Computed values

Mg2SSe (space group #115) was studied in DFT-PBE, where its V/N equals 25 Å^3/atom.